When NaSbTeSe (R3m) is calculated with r²SCAN+rVV10, the electron eff. mass (ab plane) is 0.14 m0 and the electron effective mass along [001] is 1.1 m0.

When CuMgF$_5$ (C2/c) is calculated with r²SCAN, the Mg NQCC (absolute value) is 10.5 MHz and the highest Mg NQR frequency is 3.15 MHz.

We ran r²SCAN on SmCr$_2$Si$_2$ (I4/mmm) and found that its Sm 5d projected DOS at the Fermi level (states/eV per Sm atom) is 0.43, its Cr 3d projected DOS at the Fermi level (states/eV per Cr atom) is 0.53 and its Si 3p projected DOS at the Fermi level (states/eV per Si atom) is 0.21.

We ran r²SCAN+rVV10 on C$_9$H$_{14}$ClNO$_4$S$_2$ (P$\bar{1}$) and found that its electron effective mass is 3.80 m0.

When low-cristobalite aluminium orthophosphate is calculated with r²SCAN + spin-orbit coupling, the VB spin splitting is 0.00 meV and the conduction band spin-splitting energy is 0.00 meV.

We ran r²SCAN on PtRhF$_6$ (C2) and found that its magnetic moment is 0.00 μB per atom.

When TaNb$_6$V (Cmmm) is calculated with r²SCAN, the n(Ta 5d) per atom summed over filled states is 4.0, the centre of gravity of the occupied Ta 5d states with respect to the Fermi energy is -1.67 eV, the n(Nb 4d) per atom summed over filled states is 4.3, the centre of gravity of the occupied Nb 4d states with respect to the Fermi energy is -1.71 eV, the n(V 3d) per atom summed over filled states is 3.7 and the centre of gravity of the occupied V 3d states with respect to the Fermi energy is -1.43 eV.

When barium tin tetrafluoride (R$\bar{3}$m) is calculated with r²SCAN, the mean atoms-in-molecules (AIM) basin volume for Ba is 23.7 Å^3, the mean atoms-in-molecules (AIM) basin volume for Sn is 19.9 Å^3 and the mean atoms-in-molecules (AIM) basin volume for F is 15.7 Å^3.

We ran r²SCAN on Mg6Co16Si7 (Fm-3m) and found that its V$_{zz}$(Mg) is 0.75 ×10²¹ V/m², its η of the EFG at Mg is 0.00, its Mg NQCC (absolute value) is 3.59 MHz and its highest Mg NQR frequency is 1.08 MHz.

When K$_2$Zn$_3$AcF$_{12}$ (R$\bar{3}$m) is calculated with r²SCAN, the E$_{form}$ is -2.98 eV/atom.

When NaSnSb (P6$_3$mc) is calculated with r²SCAN+rVV10, the mean atoms-in-molecules (AIM) basin volume for Na is 10.9 Å^3, the mean atoms-in-molecules (AIM) basin volume for Sn is 38.9 Å^3 and the mean atoms-in-molecules (AIM) basin volume for Sb is 43.8 Å^3.

When Ca$_2$Pd$_3$CuGa$_4$ (P$\bar{4}$m2) is calculated with r²SCAN (remark: metallic, and in good metals electrons carry most of the heat), the K/μ is 5.35, the longitudinal sound velocity is 4.13 km/s, the transverse acoustic velocity is 1.60 km/s, the average acoustic velocity is 1.81 km/s, the Debye temperature is 204 K and the theoretical minimum κ$_L$ is 0.58 W m-1 K-1.

When CaAlSi$_2$ (P$\bar{3}$m1) is calculated with r²SCAN, the elastic stiffness constant C$_{11}$ is 142 GPa, the elastic stiffness constant C$_{12}$ is 52.0 GPa, the elastic stiffness constant C$_{13}$ is 32.8 GPa, the elastic stiffness constant C$_{33}$ is 81.0 GPa, the elastic stiffness constant C$_{44}$ is 41.3 GPa and the elastic stiffness constant C$_{14}$ is 13.3 GPa.

When Y2InNpO8 (Cmmm) is calculated with r²SCAN, the distance to the convex hull is 93 meV atom⁻¹, the cohesive energy of the solid is 6.10 eV/atom, the density ρ is 6.36 g/cm^3 and the E$_{form}$ (SOC) is -2.992 eV/atom.

When Zr2MoSi2 (P4/mbm) is calculated with r²SCAN (remark: metallic, and in good metals electrons carry most of the heat), the K/μ is 1.56, the longitudinal sound velocity is 7.01 km/s, the transverse acoustic velocity is 4.12 km/s, the average acoustic velocity is 4.57 km/s, the Debye temperature is 528 K and the theoretical minimum κ$_L$ is 1.3 W m-1 K-1.

When Y$_4$SnBiN (Cmcm) is calculated with r²SCAN+rVV10, the saturation magnetization is 0.10 T and the DOS spin polarization at E$_F$ is 29 %.